Calculated properties

Formula	Case	Functional	Remark	¹¹⁵In quadrupolar coupling constant C_Q [MHz]
amorphous InGaZnO4	In atom (bonded to 5 O; 3.64 Å from the defect) at interstitial H (charge +1; as a hydroxyl; nearest metals Zn at 2.3 Å, In at 2.5 Å, In at 2.6 Å, Ga at 2.8 Å and Zn at 3.0 Å)	LAK on r²SCAN geometries	such values missed their lab check, which had only other elements; a learned potential made the glass	239